First-principles data

crystal, symmetry, method, compression modulus [GPa]
Ni3SiO6, "R3, rhombohedral", r2SCAN+U, 227
GeIrSe, "Pca2_1, orthorhombic", r2SCAN+rVV10, 157